Calculated properties

ZnMn3N antiperovskite
functional: r²SCAN
largest atomic moment: 3.02 μB
magnetisation: 0.00 T
size of the spin polarisation at Fermi level: 0.0 %
lead of parallel spins over the best other order: -23 meV per magnetic atom
experiment: ordered moment 1 μB (cubic, for Mn, 4.2 K, Mn II site)

AgSc3N (space group Pm-3m)
functional: r²SCAN
largest atomic moment: 0.14 μB
magnetisation: 0.16 T
size of the spin polarisation at Fermi level: 62 %
lead of parallel spins over the best other order: 19 meV per magnetic atom